According to rev-vdW-DF2, atomic nitrogen on Cu(111) (the most weakly bound atom of an adsorbed layer of 9.9 N atoms/nm² (5 per cell), with the others left on the surface, most stable site) (remark: the layer reconstructs the surface, and other reconstructions may be lower; metastable, as a structure with two adatoms bonded lies lower) has a N height above the topmost atoms of the clean surface of 1.11 angstrom, a nearest N–Cu separation of 1.80 angstrom, a distance between N and its nearest N neighbour in the adsorbed layer of 2.88 angstrom and a q<sub>Bader</sub>(N) of -0.72 e.

At the rev-vdW-DF2 level, the saddle point for N migration into the Al/Ni-terminated (110) surface of NiAl (the most weakly bound atom of an adsorbed layer of 5.7 N atoms/nm² (4 per cell), with the others left on the surface, between its most stable site on the surface and that up to 2.15 Å deep) shows a N height above the topmost atoms of the clean surface of -1.00 angstrom, a nearest N–Ni separation of 1.86 angstrom, a nearest N–Al separation of 1.89 angstrom, a distance between N and its nearest N neighbour in the adsorbed layer of 2.95 angstrom and a q<sub>Bader</sub>(N) of -1.79 e.

At the rev-vdW-DF2 level, N(ads) on the (Al,Rh)-terminated (110) face of RhAl (1.3 N atoms/nm², most stable site) shows a N height above the topmost atoms of the clean surface of 0.69 angstrom, a nearest N–Al separation of 1.82 angstrom, a nearest N–Rh separation of 2.26 angstrom and a q<sub>Bader</sub>(N) of -1.65 e.

According to rev-vdW-DF2, the transition state for diffusion of N into the Si-terminated NbSi2(10-12) surface (the most weakly bound atom of an adsorbed layer of 9.8 N atoms/nm² (10 per cell), with the others left on the surface, between its most stable site up to 2.15 Å deep and that 2.15 to 4.3 Å deep) (remark: the layer reconstructs the surface, and other reconstructions may be lower) has a N height above the topmost atoms of the clean surface of -1.62 angstrom, a nearest N–Si separation of 1.75 angstrom, a nearest N–Nb separation of 2.07 angstrom, a distance between N and its nearest N neighbour in the adsorbed layer of 2.64 angstrom and a q<sub>Bader</sub>(N) of -1.93 e.

At the rev-vdW-DF2 level, the transition state for diffusion of N into the Al-terminated Al3Ta(110) surface (the most weakly bound atom of an adsorbed layer of 4.3 N atoms/nm² (3 per cell), with the others left on the surface, between its most stable site on the surface and that up to 2.15 Å deep) shows a N height above the topmost atoms of the clean surface of 0.04 angstrom, a nearest N–Al separation of 1.88 angstrom, a nearest N–Ta separation of 1.99 angstrom, a distance between N and its nearest N neighbour in the adsorbed layer of 2.89 angstrom and a q<sub>Bader</sub>(N) of -1.95 e.

At the rev-vdW-DF2 level, nitrogen interstitial in the subsurface region of tetragonal WSi<sub>2</sub>(112) (Si-terminated) (the most weakly bound atom of an adsorbed layer of 4.8 N atoms/nm² (4 per cell), with the others left on the surface, most stable site 2.15 to 4.3 Å deep) shows a N height above the topmost atoms of the clean surface of -3.52 angstrom, a nearest N–Si separation of 1.78 angstrom, a nearest N–W separation of 2.01 angstrom, a distance between N and its nearest N neighbour in the adsorbed layer of 4.75 angstrom and a q<sub>Bader</sub>(N) of -2.01 e.

According to rev-vdW-DF2, the transition state for diffusion of N into the Si/Ti-terminated C54-TiSi2(131) surface (axes a < b < c, the most weakly bound atom of an adsorbed layer of 5.4 N atoms/nm² (4 per cell), with the others left on the surface, between its most stable site up to 2.15 Å deep and that 2.15 to 4.3 Å deep) has a N height above the topmost atoms of the clean surface of -2.04 angstrom, a nearest N–Si separation of 1.71 angstrom, a nearest N–Ti separation of 1.86 angstrom, a distance between N and its nearest N neighbour in the adsorbed layer of 3.85 angstrom and a q<sub>Bader</sub>(N) of -1.74 e.